Relaxed structures from a DFT study of the etch step (*Ge)2(*GeH)SiF + HF(g) + H2O(g) → (*Ge)(*GeH)SiF2 + *GeH + H2O(g) (HF breaking the Si-Ge back bond, with H2O as the proton's relay) on Si0.5Ge0.5(100)-(2×1), with one H on each dimer atom

They can include metastable forms, forms that only their symmetry keeps from distorting, and reference structures, such as a clean host or a free molecule. Many lattices were held, and may come from another functional. Learned potentials proposed many of the starting structures, and made any amorphous part.

A slab (2 F, 28 Ge, 26 H, 1 O and 28 Si atoms), relaxed in r2SCAN+rVV10 with the first 32 atoms held:
85
Lattice="11.0667 0 0 0 11.0667 0 0 0 25" pbc="T T F"
H 3.598 0.842 6.015
H 9.121 0.841 6.005
H 4.704 1.916 6.021
H 10.257 1.954 6.036
H 0.807 3.582 6.037
H 6.372 3.599 6.016
H 1.93 4.685 6.029
H 7.483 4.721 6.046
H 9.133 6.326 6.044
H 3.584 6.371 6
H 4.724 7.489 6.036
H 10.237 7.505 6.044
H 0.831 9.102 6.049
H 6.342 9.119 6.042
H 1.928 10.234 6.016
H 7.467 10.225 6.018
Ge 2.767 0 6.959
Ge 8.3 0 6.959
Si 0 2.767 6.959
Ge 5.533 2.767 6.959
Ge 2.767 5.533 6.959
Si 8.3 5.533 6.959
Si 0 8.3 6.959
Si 5.533 8.3 6.959
Si 1.383 1.383 8.343
Ge 6.917 1.383 8.343
Si 4.15 4.15 8.343
Ge 9.683 4.15 8.343
Si 1.383 6.917 8.343
Si 6.917 6.917 8.343
Ge 4.15 9.683 8.343
Ge 9.683 9.683 8.343
Si 2.72 2.813 9.67
Si 0.053 5.515 9.705
Ge 5.541 5.53 9.733
Ge 2.746 8.281 9.743
Si 8.261 8.301 9.689
Si 5.552 11.045 9.715
Ge 11.064 0.043 9.772
Ge 8.332 2.742 9.793
Ge 4.118 1.39 10.977
Ge 9.665 6.898 10.995
Si 1.359 4.122 11.133
Si 6.957 4.175 11.084
Si 1.382 9.683 11.079
Si 9.718 1.407 11.239
Ge 4.155 6.923 11.217
Ge 6.91 9.666 11.172
Si 2.774 11.05 12.342
Ge 5.546 2.771 12.366
Si 8.305 5.549 12.394
Ge 11.048 8.294 12.412
Si 11.065 2.808 12.592
Ge 2.713 5.499 12.609
Si 5.53 8.308 12.633
Ge 8.348 11.058 12.641
Si 1.424 1.278 13.771
Si 6.964 6.841 13.838
Si 4.099 9.794 13.827
Ge 6.86 1.461 13.946
Ge 4.234 4.101 13.934
Ge 9.738 4.392 13.941
Si 9.746 9.582 13.942
Ge 1.303 6.959 13.988
Si 0.512 10.567 15.044
Si 5.028 0.451 15.109
Ge 3.27 2.156 15.059
Ge 7.833 3.364 15.135
Si 6.073 5.078 15.122
Ge 2.309 8.881 15.123
Ge 8.705 7.787 15.171
Si 10.621 6.266 15.489
H 10.947 2.022 16.395
H 0.174 11.038 16.435
H 5.316 0.059 16.519
H 2.809 2.496 16.545
H 5.717 5.488 16.513
H 8.194 8.273 16.548
H 8.173 2.987 16.607
H 2.719 8.608 16.585
H 1.337 2.604 16.703
H 0.025 3.675 16.724
F 10.775 4.997 16.666
F 0.074 7.285 16.696
O 0.356 2.695 16.922

A slab (2 F, 28 Ge, 26 H, 1 O and 28 Si atoms), relaxed in r2SCAN+rVV10 with the first 32 atoms held:
85
Lattice="11.0667 0 0 0 11.0667 0 0 0 25" pbc="T T F"
H 3.598 0.842 6.015
H 9.121 0.841 6.005
H 4.704 1.916 6.021
H 10.257 1.954 6.036
H 0.807 3.582 6.037
H 6.372 3.599 6.016
H 1.93 4.685 6.029
H 7.483 4.721 6.046
H 9.133 6.326 6.044
H 3.584 6.371 6
H 4.724 7.489 6.036
H 10.237 7.505 6.044
H 0.831 9.102 6.049
H 6.342 9.119 6.042
H 1.928 10.234 6.016
H 7.467 10.225 6.018
Ge 2.767 0 6.959
Ge 8.3 0 6.959
Si 0 2.767 6.959
Ge 5.533 2.767 6.959
Ge 2.767 5.533 6.959
Si 8.3 5.533 6.959
Si 0 8.3 6.959
Si 5.533 8.3 6.959
Si 1.383 1.383 8.343
Ge 6.917 1.383 8.343
Si 4.15 4.15 8.343
Ge 9.683 4.15 8.343
Si 1.383 6.917 8.343
Si 6.917 6.917 8.343
Ge 4.15 9.683 8.343
Ge 9.683 9.683 8.343
Si 2.724 2.819 9.674
Si 0.058 5.514 9.706
Ge 5.513 5.543 9.73
Si 8.266 8.302 9.69
Si 5.551 11.048 9.717
Ge 0.013 0.015 9.758
Ge 8.328 2.748 9.786
Ge 2.748 8.278 9.756
Ge 4.118 1.395 10.98
Ge 9.688 6.912 10.998
Si 1.361 4.129 11.144
Si 6.926 4.18 11.058
Si 1.396 9.684 11.101
Si 9.723 1.376 11.187
Ge 6.915 9.667 11.17
Ge 4.134 6.917 11.259
Si 8.282 5.561 12.342
Si 2.776 0.006 12.358
Ge 5.53 2.795 12.367
Ge 11.047 8.309 12.448
Si 0.047 2.706 12.531
Ge 8.348 0.02 12.623
Si 5.549 8.305 12.641
Ge 2.688 5.487 12.688
Ge 9.584 4.126 13.726
Si 1.475 1.302 13.834
Si 7.001 6.839 13.844
Si 4.134 9.817 13.805
Ge 6.848 1.469 13.929
Si 9.776 9.672 13.937
Ge 4.231 4.082 13.978
Ge 1.305 7.03 14.076
H 10.512 5.117 14.47
Si 5.035 0.469 15.103
Si 6.081 5.09 15.127
Ge 2.356 8.964 15.132
Si 0.543 10.62 15.087
Ge 3.281 2.169 15.165
Ge 7.794 3.343 15.175
Ge 8.654 7.955 15.181
Si 10.69 6.817 15.826
O 0.014 2.778 16.212
H 5.388 0.025 16.483
H 5.748 5.515 16.518
H 8.046 8.488 16.5
H 0.213 11.012 16.489
H 2.884 2.487 16.621
H 8.215 3 16.616
H 10.935 3.653 16.595
H 2.794 8.668 16.581
F 10.56 5.505 16.765
F 0.143 7.861 16.945
H 0.201 2.196 16.955

A slab (2 F, 28 Ge, 26 H, 1 O and 28 Si atoms), relaxed in r2SCAN+rVV10 with the first 32 atoms held:
85
Lattice="11.0667 0 0 0 11.0667 0 0 0 25" pbc="T T F"
H 3.598 0.842 6.015
H 9.121 0.841 6.005
H 4.704 1.916 6.021
H 10.257 1.954 6.036
H 0.807 3.582 6.037
H 6.372 3.599 6.016
H 1.93 4.685 6.029
H 7.483 4.721 6.046
H 9.133 6.326 6.044
H 3.584 6.371 6
H 4.724 7.489 6.036
H 10.237 7.505 6.044
H 0.831 9.102 6.049
H 6.342 9.119 6.042
H 1.928 10.234 6.016
H 7.467 10.225 6.018
Ge 2.767 0 6.959
Ge 8.3 0 6.959
Si 0 2.767 6.959
Ge 5.533 2.767 6.959
Ge 2.767 5.533 6.959
Si 8.3 5.533 6.959
Si 0 8.3 6.959
Si 5.533 8.3 6.959
Si 1.383 1.383 8.343
Ge 6.917 1.383 8.343
Si 4.15 4.15 8.343
Ge 9.683 4.15 8.343
Si 1.383 6.917 8.343
Si 6.917 6.917 8.343
Ge 4.15 9.683 8.343
Ge 9.683 9.683 8.343
Si 2.725 2.809 9.676
Si 0.056 5.512 9.705
Ge 5.531 5.535 9.728
Ge 2.751 8.279 9.746
Si 8.256 8.302 9.69
Si 5.548 11.048 9.718
Ge 0 0.042 9.766
Ge 8.331 2.745 9.791
Ge 4.117 1.386 10.994
Ge 9.666 6.899 10.99
Si 1.375 4.134 11.139
Si 6.932 4.164 11.071
Si 1.393 9.696 11.071
Si 9.717 1.401 11.23
Ge 4.154 6.917 11.23
Ge 6.902 9.665 11.176
Ge 5.528 2.782 12.381
Si 8.275 5.549 12.365
Ge 11.053 8.311 12.386
Si 2.767 11.053 12.365
Si 0.044 2.765 12.572
Ge 2.731 5.492 12.642
Si 5.526 8.305 12.649
Ge 8.339 11.065 12.636
Si 1.455 1.289 13.821
Ge 9.637 4.228 13.843
Si 4.076 9.774 13.849
Ge 6.834 1.441 13.94
Si 6.977 6.841 13.851
Si 9.779 9.625 13.914
Ge 4.234 4.09 13.982
Ge 1.308 6.991 13.97
Si 5.004 0.445 15.117
Ge 3.268 2.168 15.143
Si 6.076 5.086 15.143
Si 10.493 6.073 15.095
Ge 8.773 7.814 15.118
Si 0.501 10.607 15.077
Ge 7.783 3.33 15.167
Ge 2.26 8.895 15.157
F 3.003 5.762 16.241
H 5.345 0.035 16.511
H 5.775 5.491 16.542
H 0.149 11.035 16.464
H 2.835 2.457 16.606
H 8.214 2.979 16.611
F 10.776 5.622 16.644
H 8.372 8.15 16.572
H 2.655 8.582 16.613
H 2.594 5.318 17.005
H 0.905 4.809 17.821
H 1.92 3.66 17.977
O 1.809 4.61 18.111

A slab (2 F, 28 Ge, 26 H, 1 O and 28 Si atoms), relaxed in r2SCAN+rVV10 with the first 32 atoms held:
85
Lattice="11.0667 0 0 0 11.0667 0 0 0 25" pbc="T T F"
H 3.598 0.842 6.015
H 9.121 0.841 6.005
H 4.704 1.916 6.021
H 10.257 1.954 6.036
H 0.807 3.582 6.037
H 6.372 3.599 6.016
H 1.93 4.685 6.029
H 7.483 4.721 6.046
H 9.133 6.326 6.044
H 3.584 6.371 6
H 4.724 7.489 6.036
H 10.237 7.505 6.044
H 0.831 9.102 6.049
H 6.342 9.119 6.042
H 1.928 10.234 6.016
H 7.467 10.225 6.018
Ge 2.767 0 6.959
Ge 8.3 0 6.959
Si 0 2.767 6.959
Ge 5.533 2.767 6.959
Ge 2.767 5.533 6.959
Si 8.3 5.533 6.959
Si 0 8.3 6.959
Si 5.533 8.3 6.959
Si 1.383 1.383 8.343
Ge 6.917 1.383 8.343
Si 4.15 4.15 8.343
Ge 9.683 4.15 8.343
Si 1.383 6.917 8.343
Si 6.917 6.917 8.343
Ge 4.15 9.683 8.343
Ge 9.683 9.683 8.343
Si 2.721 2.807 9.672
Si 0.051 5.513 9.705
Ge 5.541 5.532 9.728
Ge 2.757 8.278 9.746
Si 8.254 8.299 9.69
Si 5.55 11.044 9.718
Ge 11.066 0.046 9.763
Ge 8.334 2.744 9.794
Ge 4.115 1.383 10.985
Ge 9.661 6.896 10.994
Si 1.364 4.125 11.134
Si 6.944 4.17 11.078
Si 1.399 9.703 11.061
Si 9.716 1.399 11.235
Ge 4.173 6.921 11.227
Ge 6.905 9.662 11.178
Ge 5.532 2.776 12.363
Si 8.281 5.55 12.393
Ge 11.045 8.332 12.363
Si 2.77 11.054 12.364
Si 0.037 2.761 12.585
Ge 2.736 5.487 12.606
Ge 8.34 11.059 12.639
Si 5.544 8.3 12.665
Si 1.459 1.286 13.825
Si 4.083 9.776 13.848
Ge 6.827 1.437 13.931
Ge 4.232 4.083 13.948
Ge 9.638 4.224 13.88
Si 6.992 6.839 13.891
Ge 1.305 6.994 13.908
Si 9.775 9.61 13.922
Si 4.994 0.457 15.118
Ge 3.26 2.184 15.147
Si 10.544 6.068 15.105
Ge 2.263 8.88 15.132
Si 0.503 10.596 15.072
Ge 7.758 3.318 15.177
Si 6.051 5.079 15.153
Ge 8.805 7.797 15.164
H 5.346 0.046 16.509
H 5.646 5.47 16.528
H 0.161 11.01 16.466
H 2.824 2.525 16.592
H 8.166 2.903 16.61
F 11.041 5.625 16.597
H 8.415 8.198 16.597
H 2.655 8.523 16.583
F 8.17 5.607 17.441
H 8.764 5.058 17.969
H 10.615 4.487 18.088
H 9.77 3.279 18.533
O 9.886 4.225 18.67

A slab (2 F, 28 Ge, 26 H, 1 O and 28 Si atoms), relaxed in r2SCAN+rVV10 with the first 32 atoms held:
85
Lattice="11.0667 0 0 0 11.0667 0 0 0 25" pbc="T T F"
H 3.598 0.842 6.015
H 9.121 0.841 6.005
H 4.704 1.916 6.021
H 10.257 1.954 6.036
H 0.807 3.582 6.037
H 6.372 3.599 6.016
H 1.93 4.685 6.029
H 7.483 4.721 6.046
H 9.133 6.326 6.044
H 3.584 6.371 6
H 4.724 7.489 6.036
H 10.237 7.505 6.044
H 0.831 9.102 6.049
H 6.342 9.119 6.042
H 1.928 10.234 6.016
H 7.467 10.225 6.018
Ge 2.767 0 6.959
Ge 8.3 0 6.959
Si 0 2.767 6.959
Ge 5.533 2.767 6.959
Ge 2.767 5.533 6.959
Si 8.3 5.533 6.959
Si 0 8.3 6.959
Si 5.533 8.3 6.959
Si 1.383 1.383 8.343
Ge 6.917 1.383 8.343
Si 4.15 4.15 8.343
Ge 9.683 4.15 8.343
Si 1.383 6.917 8.343
Si 6.917 6.917 8.343
Ge 4.15 9.683 8.343
Ge 9.683 9.683 8.343
Si 2.721 2.808 9.678
Si 0.053 5.511 9.708
Ge 5.538 5.528 9.725
Ge 2.753 8.276 9.743
Si 8.256 8.3 9.689
Si 5.548 11.048 9.717
Ge 0.001 0.047 9.765
Ge 8.338 2.742 9.792
Ge 4.114 1.382 10.993
Ge 9.661 6.895 10.994
Si 1.36 4.122 11.145
Si 6.943 4.166 11.07
Si 1.398 9.7 11.062
Si 9.732 1.413 11.237
Ge 4.151 6.903 11.221
Ge 6.906 9.668 11.171
Ge 5.542 2.773 12.368
Si 8.279 5.543 12.38
Ge 11.045 8.329 12.369
Si 2.762 11.053 12.369
Ge 8.35 0.008 12.623
Si 0.041 2.772 12.614
Ge 2.72 5.48 12.632
Si 5.521 8.297 12.627
Si 1.468 1.284 13.847
Si 6.966 6.851 13.837
Si 4.087 9.762 13.831
Ge 6.84 1.433 13.931
Ge 9.632 4.246 13.896
Ge 1.272 6.98 13.935
Si 9.772 9.63 13.908
Ge 4.213 4.046 13.958
Si 5.029 0.416 15.104
Si 6.054 5.08 15.1
Si 10.48 6.105 15.142
Ge 8.752 7.828 15.105
Ge 2.253 8.882 15.114
Si 0.494 10.599 15.085
Ge 3.293 2.122 15.172
Ge 7.764 3.322 15.182
F 1.225 4.073 15.612
H 1.787 4.596 16.215
H 5.693 5.503 16.496
H 8.334 8.197 16.546
H 0.157 10.994 16.484
H 5.397 11.05 16.484
H 2.947 2.406 16.647
H 8.146 2.987 16.641
H 2.659 8.531 16.576
H 3.616 5.507 16.75
F 10.779 5.896 16.718
O 2.7 5.468 17.062
H 2.385 6.382 17.076

A slab (2 F, 28 Ge, 26 H, 1 O and 28 Si atoms), relaxed in r2SCAN+rVV10 with the first 32 atoms held:
85
Lattice="11.0667 0 0 0 11.0667 0 0 0 25" pbc="T T F"
H 3.598 0.842 6.015
H 9.121 0.841 6.005
H 4.704 1.916 6.021
H 10.257 1.954 6.036
H 0.807 3.582 6.037
H 6.372 3.599 6.016
H 1.93 4.685 6.029
H 7.483 4.721 6.046
H 9.133 6.326 6.044
H 3.584 6.371 6
H 4.724 7.489 6.036
H 10.237 7.505 6.044
H 0.831 9.102 6.049
H 6.342 9.119 6.042
H 1.928 10.234 6.016
H 7.467 10.225 6.018
Ge 2.767 0 6.959
Ge 8.3 0 6.959
Si 0 2.767 6.959
Ge 5.533 2.767 6.959
Ge 2.767 5.533 6.959
Si 8.3 5.533 6.959
Si 0 8.3 6.959
Si 5.533 8.3 6.959
Si 1.383 1.383 8.343
Ge 6.917 1.383 8.343
Si 4.15 4.15 8.343
Ge 9.683 4.15 8.343
Si 1.383 6.917 8.343
Si 6.917 6.917 8.343
Ge 4.15 9.683 8.343
Ge 9.683 9.683 8.343
Si 2.721 2.805 9.673
Si 0.052 5.51 9.705
Ge 5.538 5.53 9.722
Ge 2.751 8.281 9.746
Si 8.257 8.306 9.689
Si 5.552 11.05 9.719
Ge -0.001 0.042 9.769
Ge 8.336 2.739 9.796
Ge 4.116 1.385 10.991
Ge 9.665 6.902 10.989
Si 1.352 4.11 11.134
Si 6.936 4.164 11.07
Si 1.394 9.698 11.074
Si 9.718 1.395 11.245
Ge 4.169 6.923 11.218
Ge 6.927 9.689 11.177
Ge 5.537 2.772 12.379
Si 8.272 5.556 12.365
Ge 11.039 8.324 12.386
Si 2.771 11.055 12.367
Si 0.029 2.75 12.605
Ge 2.721 5.482 12.587
Si 5.551 8.323 12.626
Ge 8.354 0.009 12.682
Si 1.452 1.261 13.845
Si 6.981 6.864 13.839
Si 4.103 9.773 13.827
Ge 4.214 4.095 13.935
Ge 9.6 4.224 13.86
Ge 1.31 6.967 13.92
Ge 6.834 1.463 13.975
Si 9.798 9.619 13.961
Si 5.002 0.445 15.123
Ge 3.271 2.175 15.129
Si 6.021 5.135 15.105
Si 10.51 6.057 15.08
Ge 8.786 7.793 15.14
Ge 2.31 8.844 15.109
Si 0.558 10.549 15.116
Ge 7.718 3.386 15.199
F 9.696 1.395 15.673
H 10.247 1.96 16.256
H 5.323 0.034 16.52
H 5.652 5.566 16.486
H 2.734 8.473 16.548
H 2.855 2.519 16.594
F 10.868 5.575 16.61
H 8.381 8.108 16.596
H 0.352 10.864 16.555
H 8.068 3.141 16.68
H 1.003 2.661 16.949
H 10.999 3.776 17.023
O 0.061 2.817 17.112
